{"compound": "tetragonal CrW3V4", "space_group": "P4/mmm", "method": "SevenNet-l3i5 (machine-learned potential)", "G_Hill [GPa]": 47.12, "Young's modulus (Voigt–Reuss–Hill average) [GPa]": 133.1, "C11 [GPa]": 310.6, "C12 [GPa]": 208.9, "C13 [GPa]": 225.4, "C33 [GPa]": 348.1}